* cubic ordered In0.25Al0.75P (space group P-43m, cubic): HSE06 with spin-orbit coupling valley splitting of the valence edge in HSE06 0.000 meV, excess of the least direct gap over the band gap with spin-orbit coupling in HSE06 0.00 eV
* tetragonal ordered Sn0.5Ge0.25Si0.25 (space group I-42d, tetragonal): r2SCAN density 5.02 g/cm³, energy above competing phases 91 meV/atom, cohesive energy 3.68 eV/atom